Computed values

At the r2SCAN level, boundary diffusion of Co in fcc Ir along the Σ11 (113)[1-10] symmetric tilt boundary (remark: this method missed its lab check) shows an energy of the substitutional Co above the most stable state of Co there of 0.00 eV and an energy of the pair of substitutional Co and a vacancy on Ir sites above the most stable state of Co there of 1.44 eV.